Simulation summary

compound, space group, case, method, remark, quadrupole coupling eQVzz/h of ⁹¹Zr [MHz]
ordered Hf0.5Zr0.5O2, "Pc, monoclinic", "aluminum-fluorine pair (Al_Hf–F_O), polar orthorhombic phase, Hf and Zr in alternate (001) planes, charge -1, spin 1/2, on the O site with 2 Hf and 1 Zr at a mean 2.11 Å, about C1 symmetry, nucleus: Zr with 6 O at 2.05 to 2.25 Å and 1 F at 2.56 Å, with the most spin", PBEsol on HSE06 geometries, not checked against measurements, -55.9
monoclinic ZrO2, -, "chlorine-fluorine pair (Cl_O–F_i), charge -1, spin 1/2, on the O site with 3 Zr at a mean 2.09 Å, about C1 symmetry, nucleus: Zr with 6 O at 2.12 to 2.30 Å and 1 Cl at 2.48 Å, with the most spin", PBEsol on HSE06 geometries, not checked against measurements, -24.1